compound, space group, method, frequency of the lowest Γ-point optical mode (negative values denote imaginary frequencies) [1/cm]
SrNi2Si, Pmmn, PET-OMat-S (machine-learned potential), 58.79
Ru2PtCuAl2, Cmmm, MACE-MPA-0 (machine-learned potential), 80.90
Ag5Al2, I4/mmm, PET-MAD-S 1.6 (machine-learned potential), 55.75
Y6BS5, C2/m, DFT-PBEsol, 119.3
ZrTi6Ge4, R-3m, PET-OMat-S (machine-learned potential), 77.21
Ru3Rh3Co, R3m, DFT-PBEsol, 70.89
TiTa2Ge2, P4/mbm, DFT-PBEsol, 75.83
IrCu3, R-3m, MACE-MPA-0 (machine-learned potential), 65.34
Ba2Ag, P-3m1, SevenNet-l3i5 (machine-learned potential), 72.06
Fe2Co3Ni2, C2/m, DFT-PBEsol, 158.8
Sr2PdCuAs2, P-6m2, MACE-MPA-0 (machine-learned potential), 66.56
Mg7Pd2Ag, P3m1, DFT-PBEsol, 53.78